* diamond cubic silicon, Al_i, charge +2, spin 1/2, about Td symmetry, nucleus: Si with 4 Si at 2.35 to 2.36 Å, 8.18 Å from the atom with the most spin, mean of 12 alike: DD-PBE0 on HSE06 geometries net spin on the atom (in its Voronoi cell) 0.003 electrons
* 3C-SiC [F-43m], interstitial N, 3C polytype, charge 0, spin 1/2, about C2v symmetry, nucleus: C with 4 Si at 1.90 to 1.92 Å, 3.08 Å from the atom with the most spin, mean of 2 alike: r2SCAN on HSE06 geometries net spin on the atom (in its Voronoi cell) 0.009 electrons